DFT results

ordered Sn$_{0.5}$Ge$_{0.5}$S (space group Pmn2$_{1}$) | rev-vdW-DF2 | total magnetic moment per atom 0.0 μ_B/atom
Li3Zr4Ni4In3Pb (space group R3m) | HSE06 hybrid DFT | total magnetic moment per atom 0.0 μ_B/atom